Crystal; Symmetry; System; Functional; Remark; Result
Co6 cluster adsorbed on the clean (001) surface of monoclinic WO3; -; lowest total energy among the structures sampled, no cluster-surface reaction; r2SCAN+rVV10; "this method missed its lab check; an atom lies within the surface"; "binding energy per atom against free atoms (positive if bound) 3.58 eV; energy to split into adsorbed clusters of 4 and 2 atoms -0.57 eV; energy to split into adsorbed clusters of 3 and 3 atoms -0.64 eV"
amorphous In-Ga-Zn oxide (In:Ga:Zn = 10:1:1); -; "In atom (bonded to 5 O; 3.44 Å from the defect) at an O vacancy holding one H (charge +1; as H on metal; the missing O was bonded to 3 In and 1 Ga; nearest metals Ga at 1.8 Å, In at 2.2 Å, In at 2.5 Å, In at 2.8 Å and In at 3.6 Å)"; r²SCAN; "not checked against measurements; a learned potential made the glass; the structure isn't a minimum in HSE06; without the cell's charged background, about 0.2 eV higher per unit of positive charge; with the core hole its sign may differ"; "initial-state In 1s binding-energy shift (relative to its element's mean in the defect-free film) -0.16 eV; initial-state In 1s binding-energy shift (relative to the same atom without the defect) 0.00 eV"
burnt lime; Fm-3m, no. 225; tensile axis ∥ [111], all other σ_ij = 0; RPBE; -; "true tensile stress (at 1% tensile strain) 1.77 GPa; true tensile stress (at 2.5% tensile strain) 4.46 GPa; true tensile stress (at 5% tensile strain) 9.01 GPa; true tensile stress (at 7.5% tensile strain) 13.5 GPa; true tensile stress (at 10% tensile strain) 17.9 GPa; true tensile stress (at 12.5% tensile strain) 22.1 GPa"
pristine monoclinic HfO2(-111); -; "N atom (in C4H12HfN2; bonded to 2 C and Hf, and to Hf of the surface) of the adsorbed product of the step Hf(NMe2)3* → Hf(NMe2)2* + NMe2* (earlier: Hf(NMe2)4 dissociates at its bond to NMe2), coverage 0.76 × 10¹⁴ cm⁻²"; PBEsol ΔSCF on r2SCAN+rVV10 geometries; "its lab check passed, but had no case like this; the product may have lower forms"; core-level N 1s binding energy (from the vacuum level of the adsorbate-free surface, calibrated to one measured line) 403.41 eV
indium monophosphide; F-43m, no. 216; Mn dopant on the In sublattice at the P-core Lomer dislocation (pure edge), Burgers vector 1/2⟨110⟩, line along ⟨110⟩, glide plane (001), core structure: 5/7 ring, one defect per 16.7 Å of line; dielectric-dependent r2SCAN hybrid on r2SCAN geometries; "the same calculation in r2SCAN missed its lab check in Si; includes the potential of a charged line, which depends on the cell; the crystal between the cell's cores is strongly sheared"; binding energy to the dislocation (positive if they attract, charge -1) 0.50 eV
amorphous In-Zn oxide (In:Zn = 1:2); -; "O atom (bonded to 2 In and 2 Zn; 2.92 Å from the defect) at an O vacancy holding one H (charge +1; as H on metal; the missing O was bonded to 2 In and 2 Zn; nearest metals Zn at 2.0 Å, In at 2.1 Å, Zn at 2.1 Å, In at 2.5 Å and Zn at 2.9 Å)"; r²SCAN; "not checked against measurements; a learned potential made the glass; without the cell's charged background, about 0.2 eV higher per unit of positive charge; with the core hole its sign may differ"; "initial-state O 1s binding-energy shift (relative to its element's mean in the defect-free film) -0.12 eV; initial-state O 1s binding-energy shift (relative to the same atom without the defect) 0.02 eV"
clean GaP(110); -; neutral Te atom on P's site, 1.25 nm² cell; RPBE//r2SCAN+rVV10; "r2SCAN+rVV10 missed its lab check; may include the trapping of the dopant's carrier"; "segregation energy from the sixth atomic layer to the top atomic layer (negative if favourable) -1.40 eV; segregation energy from the sixth atomic layer to the second atomic layer (negative if favourable) -0.49 eV; segregation energy from the sixth atomic layer to the third atomic layer (negative if favourable) -0.46 eV; segregation energy from the sixth atomic layer to the fourth atomic layer (negative if favourable) -0.23 eV"
vacuum-separated Hf0.5Zr0.5O2 (-111) slab containing 6 cation layers and constructed from the monoclinic structure (space group P21/c); -; layer-ordered Hf/Zr, no adsorbates, 1 Ca on Hf sites with 1 O vacancy per 44 Å² cell, dopants in the middle layers; one-shot HSE06 on r2SCAN+rVV10 orbitals and geometries; not checked against measurements; solution energy (taking up rock-salt CaO and giving off monoclinic HfO2) 1.389 eV per Ca
amorphous In-Ga oxide (In:Ga = 2:1); -; "nearest metal to an H on metal at an O vacancy holding one H (charge -1; with two electrons trapped on metals)"; r2SCAN ΔSCF; "not checked against measurements; a learned potential made the glass; most sites may ionize in a larger cell; some sites include a lasting rearrangement of the glass; most sites are probably less stable than at charge +1"; scatter (1σ) of the core-level In 3d binding-energy shift (over 8 sites where that is In) 0.36 eV
the reactant complex of the gas-phase protolysis Ti(CH3O)2Cl2 + CH3OH → Ti(CH3O)3Cl + HCl; -; singlet; r2SCAN-D4//ωB97X-D3(BJ); not checked against measurements; enthalpy at 298 K relative to the separated reactants -50.9 kJ/mol
TaSi2; P6222; cleavage on the (0001) plane, C40 structure, cut between atomic planes 2.19 Å apart, with Ta and Si outermost on both sides; r²SCAN; -; "rigid separation energy (at a rigid opening of 1.05 Å) 3.348 J/m²; rigid separation energy (at a rigid opening of 1.4 Å) 4.194 J/m²; rigid separation energy (at a rigid opening of 1.9 Å) 4.835 J/m²; rigid separation energy (at a rigid opening of 2.6 Å) 5.127 J/m²; rigid separation energy (at a rigid opening of 3.6 Å) 5.243 J/m²; rigid separation energy (rigidly separated, far apart) 5.286 J/m²"
the aqueous cleavage of the Sn-O bond of Sn(OH)3-OGa(OH)2(H2O) (a cluster model of an oxide of In, Ga, Zn or Sn, such as IGZO or ITO) by oxalic acid; -; 3 further explicit waters, etchant at 1 mol/L, a path on which the metal first binds the new group; ωB97M-V/SMD//B3LYP-D4; "this method missed its lab check; includes the metal's uptake of water; the metal may hold too few waters; forms with a further bridge, which can be much lower, were left out"; "electronic energy of the reactant complex relative to the separated reactants -168.9 kJ/mol; electronic energy of the first transition state relative to the separated reactants (Sn-O forms) -145.7 kJ/mol; electronic energy of the second transition state relative to the separated reactants (Sn-O forms) -160.8 kJ/mol; electronic energy of the second intermediate relative to the separated reactants (with the bond whole and a new group other than water on the metal) -221.8 kJ/mol; electronic energy of the product complex relative to the separated reactants -195.6 kJ/mol"
gas-phase oxidative addition of Si2H6 to IrH(CO)3 to form IrH(SiH3)2(CO)3; -; -; transition-state theory with Eckart tunneling on CCSD(T)//ωB97X-D3(BJ); "the same calculation in ωB97M-V missed its lab check on rates; may be far slower at low pressure; its basis overbinds saddles with such heavy atoms, so the barrier is probably too low"; "log10 of the rate constant in cm³ molecule⁻¹ s⁻¹ (100 °C, high-pressure limit) -17.3; log10 of the rate constant in cm³ molecule⁻¹ s⁻¹ (200 °C, high-pressure limit) -16.7; log10 of the rate constant in cm³ molecule⁻¹ s⁻¹ (300 °C, high-pressure limit) -16.3; log10 of the rate constant in cm³ molecule⁻¹ s⁻¹ (400 °C, high-pressure limit) -16.0"
CoCp(CO)2 adsorbed on a free monolayer of WSe2; -; molecularly adsorbed at 0.66 per nm²; r2SCAN+rVV10; not checked against measurements; adsorption energy (negative if bound) -0.52 eV
the gas-phase dissociative ionization e⁻ + Pt(CO)2(CNMe) → Pt(CO)2⁺ + CNMe + 2 e⁻; -; CNMe: methyl isocyanide; CCSD(T)//ωB97X-D3(BJ); not checked against measurements; thermochemical threshold energy at 0 K 10.15 eV
CH3OH* → CH2OH* + H* step on the (111) facet of Ir precovered with 1.9 hfac per nm²; -; 1.61 nm² cell, hfac: hexafluoroacetylacetonate; optB88-vdW//rev-vdW-DF2; not checked against measurements; reaction energy (each species adsorbed separately) 0.14 eV
antiferrodistortive strontium titanium trioxide; -; nearest-neighbor Al_Ti–Va_O pair, charge +1, on the O site with 2 Ti at 1.96 Å and 4 Sr at 2.76 Å, atom: Ti with 5 O at 1.78 to 1.93 Å, 2.1 Å from the defect; r2SCAN ΔSCF; such values missed their lab check, which had only other elements; "core-level Ti 2p binding-energy shift (relative to the perfect crystal) -0.30 eV; initial-state part of the Ti 2p shift (relative to the perfect crystal) -0.44 eV; final-state (screening) part of the Ti 2p shift (relative to the perfect crystal) 0.14 eV"
reaction RuH(PF3)2* → RuH(PF3)* + PF3* on Ru/Si-terminated CsCl-type RuSi(110) precovered with 12.3 Si per nm²; -; slab cell with a surface area of 0.97 nm²; rev-vdW-DF2; "this method puts whole depositions too far uphill; the surface itself rearranges"; reaction energy (each species adsorbed separately) 0.35 eV
the reaction SiH3CH3* → CH3* + SiH3* on Si-terminated NbSi2(10-12) precovered with 16.3 F per nm²; -; 1.53 nm² cell; harmonic transition-state theory on optB88-vdW//rev-vdW-DF2; "the same calculation in rev-vdW-DF2 missed its lab check on clean surfaces' barriers; the layer has a lower arrangement that the search missed; the surface itself rearranges; the layer rearranges into a higher form than its reference, and a lower one may exist; may include a further rebuilding of the surface; a lower path, on which other bonds change too, may exist"; log10 of the reaction probability per collision from the gas (300 °C, if the layer doesn't block it) -42.7
otherwise H-covered Ge(110); -; "reaction SnH3* + H* → SnH2* + H2(g) (elimination from an adsorbed fragment; the group's H leaves with the other site's H) at two bonded surface atoms (Ge-SnH3 and Ge-H), 1.36 nm² cell"; RPBE//r2SCAN+rVV10; not checked against measurements; "reaction energy (to the separated products) 0.78 eV; reaction energy (to the adsorbed products, before desorption) 0.79 eV; desorption energy of the gaseous product -0.01 eV"
moly disilicide; I4/mmm, no. 139; Ca_Si, rich limits from the elemental reference phases or the onset of spontaneous vacancy formation, neglecting secondary compound phases; RPBE on r2SCAN geometries; "not checked against measurements; may not be converged with the cell's size"; "solution energy (Mo-rich, Ca from bulk Ca) 2.88 eV; solution energy (Si-rich, Ca from bulk Ca) 3.57 eV"
4H-carborundum; -; nearest-neighbor Mg_Si–P_Si pair, lowest formation energy configuration for each q; DD-r2SCAN; not checked against measurements; "relaxation volume (charge -1, Fermi level at the valence band top) 4.9 Å³; relaxation volume (charge -1, Fermi level at the conduction band bottom) 4.4 Å³; slope of the formation energy with tensile biaxial strain in the (001) plane (charge -1, Fermi level at the valence band top) -122 meV/%; slope of the formation energy with tensile strain under uniaxial stress along [100] (charge -1, Fermi level at the valence band top, minimum over orientations) -63 meV/%; slope of the formation energy with tensile strain under uniaxial stress along [100] (charge -1, Fermi level at the valence band top, maximum over orientations) -42 meV/%"
gas-phase oxidative addition of PH3 to RhCl3 to form RhH(PH2)Cl3; -; -; CCSD(T)//ωB97X-D3(BJ); "the same calculation in ωB97M-V missed its lab check on transition metals' reaction enthalpies; a ground state's spin is unsure; a species has a lower, rearranged form; the bond is only partly broken in the product"; reaction enthalpy at 298 K -42.2 kJ/mol
aqueous-phase transformation of octahedral [MgBr(H2O)5]⁺ (S = 0) into trigonal bipyramidal [MgBr(H2O)4]⁺ (S = 0); -; mass-balanced with liquid-phase water; ωB97M-V/SMD//B3LYP-D4 with no outer waters; not checked against measurements; standard Gibbs energy change at 25 °C 14.3 kJ/mol
wurtzite AlN:Mg,Hf (25 cation% Mg, 25 cation% Hf, substituted as whole cation columns along c); -; fully relaxed Al24Mg12Hf12N48 supercell; r2SCAN+rVV10; -; longitudinal sound speed along c at open circuit 6.93 km/s
vacancy of Sn beside an adatom of H in free-standing monolayer 1T-SnS2; -; -; HSE; "the defect holds the carrier little better than the perfect sheet does; the same atoms are lower as another defect; such values missed their lab check"; "transition level above valence band (+2/+1) -0.41 eV; transition level below conduction band (+2/+1) 2.93 eV; transition level relative to the vacuum level (+2/+1) -7.85 eV"
reaction Co(EtCp)2* → Co(cyclo[C(CHCH3)CHCHCHCH])(EtCp)* + H* on Si-terminated CoSi2(111) precovered with 2.0 (EtCp) per nm²; -; slab cell with a surface area of 1.49 nm²; optB88-vdW//rev-vdW-DF2; "the same calculation in rev-vdW-DF2 missed its lab check on clean surfaces' barriers; the layer rearranges into a higher form than its reference, and a lower one may exist; the search may have missed a lower arrangement of the layer"; "activation barrier from the adsorbed reactant 1.72 eV; energy of the transition state relative to the gas-phase reactant 0.46 eV; energy of the transition state less that on the clean surface, both relative to the gas 1.03 eV"
β-gallium sesquioxide; -; nearest-neighbor Zr_Ga–Va_Ga pair, 4-fold O-coordinated Ga site (mean distance 1.84 Å) and 4-fold O-coordinated Ga site (mean distance 1.84 Å), total magnetic moment 1 μB for q = -1 and 0 μB for q = -2, metastable configuration for q = -1; HSE; "it has rearranged away from the named sites; one charge is never the lowest (negative U); the carrier changes its orbital on the way; the host also self-traps holes; such barriers missed their lab check, and real ones can be far lower"; Marcus capture barrier (hole capture at charge -2) 0.01 eV
Si3H8(ads) → SiH3SiH2(ads) + SiH3(ads) on Si-terminated TiSi2(111) (C54 phase) precovered with 15.4×10¹⁴ F atoms/cm²; -; slab cell with a surface area of 1.36 nm²; RPBE//rev-vdW-DF2; "the layer has a lower arrangement that the search missed; the surface itself rearranges; counts from the reactant's rearranged layer; the top may be too high, as its layer is in a higher form than the reactant's; may include a further rebuilding of the surface; only an estimate, as no saddle converged; it binds differently on the clean surface"; energy of the transition state less that on the clean surface, both relative to the gas 3.32 eV
initially bare Si(100), with buckled dimers (p(2×2)), then modified (added Br: 13.5 per nm²); -; recoil ejection of SiBr3 from the surface, kick along the outward normal to the group SiBr3 as a whole, which has 1 Si-Si bond to the surface and whose Si lies 2.04 Å below the highest atom, 1.18 nm² cell at 0 K; r2SCAN molecular dynamics; not checked against measurements; "outward kinetic energy left to the Si2Br5 once it has escaped (estimated after a recoil of 2.562 eV) 0.11 eV; outward kinetic energy left to the Si2Br5 once it has escaped (estimated after a recoil of 3.308 eV) 0.73 eV; outward kinetic energy left to the Si2Br5 once it has escaped (estimated after a recoil of 3.74 eV) 0.69 eV"
β-Si3N4(0001) (NH2: 6.0 nm⁻², NH: 6.0 nm⁻²); -; "band of the rock of NH2 bonded to Mo (one mode per cell) at the reacting site after the step N-MoF5* + NH3 → N-MoF4(NH2)* + HF (earlier: MoF6 binds at N-H and loses F as HF; one surface proton had also moved), 1.5 nm² per periodic cell"; GGA-PBEsol; "not checked against measurements; the product may have lower forms"; infrared intensity (per cell, field normal to the surface) 38 km/mol
wurtzite aluminium nitride; P6_3mc, no. 186; nearest-neighbor Hf_Al–Hf_Al pair, charge +1, spin 1/2, about Cs symmetry, nucleus: Al with 4 N at 1.85 to 1.90 Å, 3.24 Å from the atom with the most spin; HSE; the isotropic part lacks core polarization; "isotropic ²⁷Al hyperfine coupling a 13.2 MHz; axial ²⁷Al hyperfine coupling b (A∥ = a + 2b) 0.94 MHz"